Calculated properties

α-Al2O3(0001) after hydroxylation, with 5.1 OH/nm² in terminal and 5.1 OH/nm² in bridging positions, Si atom (in C3H9Si; bonded to 3 C, and to O of the surface) of the adsorbed product of the step O-H* + SiMe3(NMe2) → O-SiMe3* + HNMe2, θ = 0.73 nm⁻²
functional: r2SCAN on r2SCAN+rVV10 geometries
remark: the product may have lower forms
net Bader charge of the silicon atom in the ground state: 2.92 e
Q_Bader of Si (final state, incl. core-hole charge): 2.29 e
Bader electrons gained by the adsorbate upon core-hole creation (overestimates the charge transfer): 0.21

gas-phase protolysis WH2Cp2 + CH3CH2OH → WH2(CH3CH2O)Cp + CpH
functional: transition-state theory with Eckart tunneling on PW6B95-D3(BJ)//ωB97X-D3(BJ)
remark: the same calculation in ωB97M-V missed its lab check on rates; part of the path wasn't followed, so the barrier may be higher
base-10 logarithm of the limiting high-pressure rate constant k_∞ in cm³ molecule⁻¹ s⁻¹ at 100 °C: -36.4
base-10 logarithm of the limiting high-pressure rate constant k_∞ in cm³ molecule⁻¹ s⁻¹ at 200 °C: -32.0
base-10 logarithm of the limiting high-pressure rate constant k_∞ in cm³ molecule⁻¹ s⁻¹ at 300 °C: -29.1
base-10 logarithm of the limiting high-pressure rate constant k_∞ in cm³ molecule⁻¹ s⁻¹ at 400 °C: -27.0

amorphous In-Ga oxide (In:Ga = 3:1), Ga atom (bonded to 4 O; 3.92 Å from the defect) at an O vacancy (charge 0; the missing O was bonded to 3 In; nearest metals In at 1.6 Å, In at 2.2 Å, In at 2.6 Å, In at 2.8 Å and Ga at 3.0 Å)
functional: HSE06 on r2SCAN geometries
remark: such values missed their lab check; a learned potential made the glass
C_Q (e²qQ/h) of ⁷¹Ga: 11.7 MHz

the reaction HCl* → Cl* + H* on Si-terminated tetragonal WSi2(112) precovered with 12.1 F per nm², 1.24 nm² cell
functional: RPBE//rev-vdW-DF2
remark: the layer has a lower arrangement that the search missed; the surface itself rearranges; the layer rearranges into a higher form than its reference, and a lower one may exist; the search may have missed a lower arrangement of the layer; may include a further rebuilding of the surface; the saddle is mainly another motion than the bond's breaking
energy of the activated complex relative to the reactant in the gas phase: 1.32 eV
transition-state energy relative to that on the clean surface, both referenced to the gas phase: 1.02 eV

HfSiO4 [I41/amd], B on Si's site next to interstitial H, charge -1, spin 1/2, about C1 symmetry, nucleus: Si with 4 O at 1.65 to 1.69 Å, 2.49 Å from the atom with the most spin
functional: HSE06 hybrid DFT
remark: this charge is never the stable one; the isotropic part lacks core polarization
isotropic ²⁹Si hyperfine parameter A_iso: -104 MHz
²⁹Si anisotropic HFCC A_aniso (A∥ = A_iso + 2A_aniso): -15.7 MHz

reaction Ni(CH2CHCH2)(Cp)* → Ni(cyclo[CCHCHCHCH])(CH2CHCH2)* + H* on Ni-terminated δ-Ni2Si(100) (axes b < a < c) precovered with 5.7 CH3 per nm², simulation cell of 1.05 nm² in the surface plane
functional: rev-vdW-DF2
remark: the layer rearranges into a higher form than its reference, and a lower one may exist; the barrier may be too low, as DFT didn't follow the whole path
C-H bond length in the transition state (breaking bond): 1.56 angstrom
imaginary frequency of the transition state (magnitude, rigid slab): 449 cm⁻¹
transition-state net Bader charge of the adsorbate: -0.02 e
change in forward activation energy on including zero-point energy: -0.14 eV

RuCl2(CO)3* on CH3-precovered Ru(0001), 3.9 CH3 nm⁻², simulation cell of 1.02 nm² in the surface plane
functional: rev-vdW-DF2
remark: it may split as it lands
minimum Ru(ads)-Ru(surf) bond distance: 2.67 angstrom
shortest C-Ru distance (adsorbate C, surface Ru): 2.05 angstrom
shortest Cl-Ru distance (adsorbate Cl, surface Ru): 2.43 angstrom
longest Ru-C bond length in the adsorbate: 2.06 angstrom
longest C-O bond length in the adsorbate: 1.20 angstrom
longest Ru-Cl bond length in the adsorbate: 2.79 angstrom

B-for-Ru substitution in amorphous Ru72B28, averaged over sites
functional: PBEsol on r2SCAN geometries
remark: not checked against measurements; a learned potential made the glass
substitution energy relative to bulk B and bulk Ru: 0.55 eV

a-InZnO (In:Zn = 5:1), O atom (bonded to 3 In and 1 Zn; 3.29 Å from the defect) at an O vacancy (charge +2; the missing O was bonded to 4 In; nearest metals In at 2.3 Å, In at 2.7 Å, In at 2.7 Å, In at 2.8 Å and In at 3.4 Å)
functional: HSE06 on r2SCAN geometries
remark: such values missed their lab check; a learned potential made the glass
¹⁷O C_Q: 3.75 MHz

Si2N2O in the amorphous state, reaction Si-N + CH3OH → Si-OCH3 + H-N of one molecule with one Si-N bond, cleavage of one 1.73 Å bond selected for a low-lying TS, attacked Si coordinated to 1 O and 3 N, departing N to 3 Si at 93° and 156° relative to the cleaved bond
functional: r2SCAN on r2SCAN+rVV10 geometries
remark: barely checked against measurements; a learned potential made the glass; other bonds change too; probably about 0.2 eV too low, to judge by coupled cluster on molecules; includes the molecule's move from another atom, where it may react more easily; the attacked bond doesn't fully break; a higher saddle may lie on the way
activation energy relative to the molecule's lowest-energy state next to the bond: 1.01 eV

CuAu-ordered GaAlAs2 [P-4m2], Sr on Ga's site, an ordered alloy
functional: DD-RSH-CAM
remark: may be too deep; a lower state may be missing; a less sure level; this method missed its lab check
(+1/0) donor level above the valence band: 0.18 eV
(+1/0) donor level below the conduction band: 1.84 eV
(0/-1) acceptor level above the valence band: 0.60 eV
(0/-1) acceptor level below the conduction band: 1.41 eV

a-In–Ga–Zn–O with cation ratio In:Ga:Zn = 3:2:1, O atom (bonded to 1 In, 1 Ga and 1 Zn at 1.83 to 2.15 Å) (the lower in coupling of 2 such), defect-free quenched configuration #7
functional: r2SCAN meta-GGA
remark: such values missed their lab check; a learned potential made the glass
¹⁷O C_Q: 4.45 MHz
quadrupolar asymmetry parameter η_Q: 0.77

4H-SiC [P63mc], vanadium (V, which isn't a vacancy) on Si's site next to interstitial C, 4H polytype, charge 0, spin 1/2, on the quasi-cubic site of Si, about Cs symmetry, nucleus: Si with 4 C at 1.86 to 1.90 Å, 2.96 Å from the atom with the most spin, mean of 2 alike
functional: HSE06 hybrid DFT
remark: the isotropic part lacks core polarization
²⁹Si HFC A_xx (principal value of smallest magnitude): -28.5 MHz
middle principal silicon-29 HFC value by magnitude: -29.1 MHz
²⁹Si A-tensor eigenvalue of greatest magnitude: -35.2 MHz

Se vacancy with one F atom added, near the a-Al2O3/ML-WSe2 interface, at a depth of 1.6 Å in single-layer WSe2 from interface 1
functional: r2SCAN+rVV10
remark: one site in one model; shallow levels aren't counted; includes a wider rearrangement of the stack
equilibrium charge state at E_F = E_VBM of monolayer WSe2: 1 e
stable defect charge at E_C − E_F = 0 in 1L WSe2: -2 e

Mo(CH2CHCH2)4(ads) → Mo(CH2CHCH2)3(CH2CHCH)(ads) + H(ads) on Mo(110) at a NH precoverage of 9.1 nm⁻², simulation cell of 1.75 nm² in the surface plane
functional: harmonic transition-state theory on r2SCAN+rVV10//rev-vdW-DF2
remark: the same calculation in rev-vdW-DF2 missed its lab check on clean surfaces' barriers; the layer has a lower arrangement that the search missed; the layer rearranges into a higher form than its reference, and a lower one may exist; a lower path may have been missed; any barrier to entering the layer is left out; may be too fast, as any rise to the separated fragments isn't counted
log10 of the unblocked reaction probability per gas-surface encounter at 300 °C (no blocking by the layer): 0.0

VSi2 [P6222], randomly placed interstitial O atoms, 3.2 per 100 lattice sites, begun with parallel moments
functional: LDA on PBEsol geometries
remark: the interstitials may not be on their most stable site
N(E_F): 0.57 states/(eV atom)